When CuNiS$_{2}$ (No. 156) is calculated with DFT (PBEsol), the DOS within ~0.4 eV of E$_{F}$ is 0.512 states/eV per atom.